DFT results

## trigonal ordered Ga₀.₅Al₀.₅P (#156)
revPBE results
m_h* (harmonic average over directions): 0.316 mₑ

## orthorhombic ordered Hf₀.₅Zr₀.₅ReSi (#38), uniaxial strain ε = -1.5% along [100]
DFT-PBE results
DOS near E_F (about ±0.4 eV): 0.253 states/eV per atom
elastic strain energy: 2.885 meV atom⁻¹
applied uniaxial stress (σ > 0 for tension): -3.816 GPa